We ran r²SCAN on CNCl in Pmmn and found that its formation energy is 0.34 eV/atom. We ran r²SCAN+U+rVV10 on NaMnF4 in I-42m and found that its formation energy is -2.89 eV/atom.